Simulation summary

PBEsol+DMFT predicts that the (101) surface of YFeB in P4/nmm (12.7 Å film) has a max. long-lived d moment (PM state) of 0.466 μB, a largest unscreened (instantaneous) d-shell local moment of 1.775 μB and a quasi-particle mass in units of the bare band mass of 1.319.
PBEsol+DMFT gives a neutral S-on-Mn antisite (site 1 of 2) in MnBi2S4 in C2/m (28-atom cell) (remark: not the ground state) a max. long-lived d moment (PM state) of 4.732 μB and a largest unscreened (instantaneous) d-shell local moment of 4.761 μB.
PBEsol+DMFT gives RuCoCu2 in P4/mmm, No. 123 a max. long-lived d moment (PM state) of 1.151 μB and a largest unscreened (instantaneous) d-shell local moment of 1.659 μB.
PBEsol+DMFT predicts that a (10-10) slab of Mn3Cu4Ge2 in P-62m, No. 189 (slab thickness = 12.0 Å) has a max. long-lived d moment (PM state) of 3.744 μB and a largest unscreened (instantaneous) d-shell local moment of 3.845 μB.
PBEsol+DMFT gives a Fe_{Ru} center (site 4 of 4) in Ru7Ir3 in P-6m2, No. 187 (x_Fe = 4.76%) a max. long-lived d moment (PM state) of 0.954 μB and a largest unscreened (instantaneous) d-shell local moment of 2.118 μB.
PBEsol+DMFT predicts that a neutral V_{Ti} center (13-fold site) in Ti6PtGe2 in P-62m, No. 189 (27-atom host supercell) has a max. long-lived d moment (PM state) of 0.267 μB and a largest unscreened (instantaneous) d-shell local moment of 1.671 μB.
PBEsol+DMFT gives Zr substituting for Ti (15-fold site) in Ti3PtO in I4/mcm (16.7% Zr) a max. long-lived d moment (PM state) of 0.323 μB and a largest unscreened (instantaneous) d-shell local moment of 1.622 μB.
PBEsol+DMFT predicts that a (11-20) slab of Hf2ZrVN4 in R3m, No. 160 (slab thickness = 4.7 Å) has a max. long-lived d moment (PM state) of 0.282 μB, a largest unscreened (instantaneous) d-shell local moment of 1.776 μB and a quasi-particle mass in units of the bare band mass of 1.141.
PBEsol+DMFT gives a (0001) slab of VPt3 in P63/mmc, No. 194 (slab thickness = 4.5 Å) a max. long-lived d moment (PM state) of 0.699 μB, a largest unscreened (instantaneous) d-shell local moment of 2.047 μB and a quasi-particle mass in units of the bare band mass of 1.388.
PBEsol+DMFT gives a Te_{P} center in W2Fe3P in P63/mmc, No. 194 (1 of 6 replaced) a max. long-lived d moment (PM state) of 0.584 μB and a largest unscreened (instantaneous) d-shell local moment of 1.818 μB.
PBEsol+DMFT predicts that a neutral Ru_{Mg} center (10-fold site) in Mg3Y4Ru2 in P2/m, No. 10 (36-atom host supercell) has a max. long-lived d moment (PM state) of 0.088 μB and a largest unscreened (instantaneous) d-shell local moment of 1.489 μB.
PBEsol+DMFT predicts that a neutral Xe interstitial in VS2N3Br2 in P-1 (32-atom cell) has a max. long-lived d moment (PM state) of 0.045 μB and a largest unscreened (instantaneous) d-shell local moment of 1.615 μB.
PBEsol+DMFT predicts that Ti8C4O3 in C2/m, No. 12 has a max. long-lived d moment (PM state) of 0.096 μB and a largest unscreened (instantaneous) d-shell local moment of 1.532 μB.
PBEsol+DMFT gives BaNi2P2O8 in R-3, No. 148 (remark: not the ground state) a max. long-lived d moment (PM state) of 1.872 μB and a largest unscreened (instantaneous) d-shell local moment of 1.906 μB.
PBEsol+DMFT predicts that Mn3Fe4 in I4/mmm, No. 139 has a max. long-lived d moment (PM state) of 2.194 μB and a largest unscreened (instantaneous) d-shell local moment of 2.829 μB.
PBEsol+DMFT predicts that YCoBN in P4/nmm, No. 129 has a max. long-lived d moment (PM state) of 0.114 μB and a largest unscreened (instantaneous) d-shell local moment of 1.422 μB.
PBEsol+DMFT predicts that a neutral H interstitial in Ta4CoP in P4/mcc (24-atom cell) has a max. long-lived d moment (PM state) of 0.101 μB and a largest unscreened (instantaneous) d-shell local moment of 1.448 μB.
PBEsol+DMFT gives HfCoPt2 in I4/mmm, No. 139 a max. long-lived d moment (PM state) of 1.101 μB, a largest unscreened (instantaneous) d-shell local moment of 1.663 μB and a quasi-particle mass in units of the bare band mass of 2.879.
PBEsol+DMFT gives a Mo_{Ti} center in LiNbO3-type zinc metatitanate (1 of 8 replaced) a max. long-lived d moment (PM state) of 1.702 μB and a largest unscreened (instantaneous) d-shell local moment of 2.099 μB.
PBEsol+DMFT gives a Cu_{Fe} center in Sr2FeNiO6 in Fm-3m, No. 225 (1 of 4 replaced) a max. long-lived d moment (PM state) of 3.179 μB and a largest unscreened (instantaneous) d-shell local moment of 3.405 μB.
PBEsol+DMFT gives Mn2Cr3AlSe8 in R-3m, No. 166 a max. long-lived d moment (PM state) of 4.775 μB and a largest unscreened (instantaneous) d-shell local moment of 4.800 μB.
PBEsol+DMFT predicts that the (11-20) surface of CrTiHfN3 in P3m1 (9.2 Å film) (remark: not the ground state) has a max. long-lived d moment (PM state) of 3.083 μB and a largest unscreened (instantaneous) d-shell local moment of 3.408 μB.
PBEsol+DMFT predicts that CrIr2 in P-62m has a max. long-lived d moment (PM state) of 0.334 μB, a largest unscreened (instantaneous) d-shell local moment of 2.043 μB and a quasi-particle mass in units of the bare band mass of 1.184.
PBEsol+DMFT predicts that a (100) slab of MoCo3 in Pmmn, No. 59 (slab thickness = 6.0 Å) has a max. long-lived d moment (PM state) of 0.658 μB, a largest unscreened (instantaneous) d-shell local moment of 1.841 μB and a quasi-particle mass in units of the bare band mass of 1.903.
PBEsol+DMFT gives NbS2H in R3m, No. 160 a max. long-lived d moment (PM state) of 0.000 μB and a largest unscreened (instantaneous) d-shell local moment of 1.641 μB.
PBEsol+DMFT gives W substituting for Nb in Zr2NbSi2 in P4/mbm (1 in 6) a max. long-lived d moment (PM state) of 0.101 μB and a largest unscreened (instantaneous) d-shell local moment of 1.745 μB.
PBEsol+DMFT gives a sheet of MoTe2 in P-6m2 (2 layers) a max. long-lived d moment (PM state) of 0.000 μB and a largest unscreened (instantaneous) d-shell local moment of 1.785 μB.
PBEsol+DMFT gives a (110) slab of Fe4GaAl5 in P4/mmm, No. 123 (slab thickness = 6.2 Å) a max. long-lived d moment (PM state) of 1.631 μB, a largest unscreened (instantaneous) d-shell local moment of 2.170 μB and a quasi-particle mass in units of the bare band mass of 2.913.
PBEsol+DMFT predicts that a (10-10) slab of Fe2Co2PtNi in P-3m1, No. 164 (slab thickness = 7.0 Å) (remark: doubtful: the cells may differ in a second way, such as a distortion that only some of them made, so their differences needn't come from the stated change) has a max. long-lived d moment (PM state) of 2.615 μB and a largest unscreened (instantaneous) d-shell local moment of 2.813 μB.
PBEsol+DMFT gives Mg6CoSn2 in P-62m, No. 189 a max. long-lived d moment (PM state) of 0.198 μB and a largest unscreened (instantaneous) d-shell local moment of 1.255 μB.
PBEsol+DMFT predicts that a (001) slab of IrCo in I41/amd, No. 141 (slab thickness = 9.3 Å) has a max. long-lived d moment (PM state) of 0.913 μB, a largest unscreened (instantaneous) d-shell local moment of 1.688 μB and a quasi-particle mass in units of the bare band mass of 1.824.
PBEsol+DMFT predicts that a neutral Ni vacancy (next to 8 Cu and 4 Ni) in Ni3Cu4 in I4/mmm (35-atom cell) has a max. long-lived d moment (PM state) of 0.267 μB and a largest unscreened (instantaneous) d-shell local moment of 1.011 μB.